{"compound": "iron silicide (FeSi5)", "space_group": "I4/mcm, No. 140", "method": "HSE12", "cell volume per atom [Å^3/atom]": 12.7}
{"compound": "Hf2NbGe2", "space_group": "P4/mbm", "method": "r2SCAN meta-GGA", "E_form [eV per atom]": -0.74}
{"compound": "yttrium cobalt tungsten oxide (Y2CoWO6)", "space_group": "R-3, No. 148", "system": "on the lattice of Y2CoCrO6", "method": "DFT (PBEsol)", "remark": "doubtful", "near-Fermi-level density of states (DOS, window half-width ≈ 0.2 eV) [states/eV per atom]": 0.312, "degree of spin polarisation around EF [%]": 48.10}
{"compound": "AlCrNi2C", "space_group": "P4/mmm", "method": "HSE06 hybrid DFT", "theoretical Eg [eV]": 0.00}
{"compound": "SrInB2O6", "space_group": "R-3, No. 148", "method": "PBEsol+D3(BJ)", "near-Fermi-level density of states (DOS, window half-width ≈ 0.2 eV) [states/eV per atom]": 0.558}
{"compound": "fergusonite LuNbO4", "space_group": "C2/c, No. 15", "method": "DFT (PBEsol)", "incompressibility [GPa]": 163}
{"compound": "CrNi6Sn intermetallic", "space_group": "P4/mmm, No. 123", "method": "DFT (PBEsol)", "cell volume per atom [Å^3/atom]": 11.5}
{"compound": "Sc2Ti2Ni7Pd5 intermetallic", "space_group": "I-42m, No. 121", "system": "-3% biaxial strain in the (001) plane", "method": "r2SCAN meta-GGA", "unit cell dimension a [Å]": 5.156, "unit-cell parameter c [Å]": 15.65, "mass density [g/cm³]": 9.009, "mean NN distance [Å]": 2.565, "smallest first-neighbour distance of nickel [Å]": 2.551, "first-shell Ni bond distance (max.) [Å]": 2.742}